{"formula": "monoclinic In5GaAs2Sb4", "sg": "No. 6", "case": "P_Sb center (site 4 of 4), site fraction 1/8", "xc": "DFT (PBEsol)", "density of states within about 0.4 eV of the Fermi level [states/eV per atom]": 0.479}
{"formula": "trigonal Ta2NbCN2", "sg": "No. 156", "case": "O_N center (next to 6 Ta), site fraction 1/8", "xc": "optB86b-vdW", "density of states within about 0.4 eV of the Fermi level [states/eV per atom]": 0.359}
{"formula": "orthorhombic IrIn2O6", "sg": "No. 58", "case": "neutral V_In center, 36 atoms per supercell", "xc": "r2SCAN meta-GGA", "density of states within about 0.4 eV of the Fermi level [states/eV per atom]": 0.474}
{"formula": "tetragonal Hf3TaRu4", "sg": "No. 123", "xc": "DFT (PBEsol)", "density of states within about 0.4 eV of the Fermi level [states/eV per atom]": 0.603}
{"formula": "YCu2O4", "sg": "I41/a", "xc": "DFT (PBEsol)", "density of states within about 0.4 eV of the Fermi level [states/eV per atom]": 0.397, "spin polarisation near the Fermi level [%]": 23.85, "largest spin moment on one atom [μB]": 0.229}
{"formula": "tetragonal HfNi2Si2", "sg": "No. 139", "case": "Al_Ni center, site fraction 1/10", "xc": "DFT (PBEsol)", "density of states within about 0.4 eV of the Fermi level [states/eV per atom]": 0.434}
{"formula": "monoclinic BaPt4Pd8", "sg": "No. 12", "case": "neutral Ar_i center, 26 atoms per supercell", "xc": "rMS-RPBEl", "density of states within about 0.4 eV of the Fermi level [states/eV per atom]": 1.107}
{"formula": "cubic MoCr2", "sg": "No. 227", "case": "neutral V_Mo center, 24 atoms per supercell", "xc": "TM", "density of states within about 0.4 eV of the Fermi level [states/eV per atom]": 1.083}
{"formula": "Sr2MnReSi2", "sg": "P-4m2", "xc": "PBEsol+SOC", "density of states within about 0.4 eV of the Fermi level [states/eV per atom]": 0.744, "largest spin moment on one atom [μB]": 2.728, "largest orbital moment on one atom, in size [μB]": 0.121}
{"formula": "MoW2Mn6Si3", "sg": "C2/m", "xc": "DFT-LDA", "density of states within about 0.4 eV of the Fermi level [states/eV per atom]": 0.563}
{"formula": "tetragonal Ta8B3P", "sg": "No. 89", "xc": "r2SCAN meta-GGA", "density of states within about 0.4 eV of the Fermi level [states/eV per atom]": 0.394, "energy of mixing from Ta2B and Ta2P in the I4/mcm structure [meV/atom]": -38.88}
{"formula": "monoclinic Au4InSb", "sg": "No. 13", "case": "neutral In_Sb center, 24 atoms per supercell", "xc": "DFT-LDA", "density of states within about 0.4 eV of the Fermi level [states/eV per atom]": 0.356}